Calculated properties

Task: estimate the r²SCAN result for solute Ru at the Σ11 (113) [1-10] symmetric tilt boundary of a bcc Mo bicrystal (occupying Mo lattice sites, 1.01 solutes per nm²).
Answer: d_min(Ru-Mo) 2.45 Å, Bader charge of the Ru solute -1.00 e and grain boundary expansion relative to the clean boundary, measured along the boundary normal -0.02 Å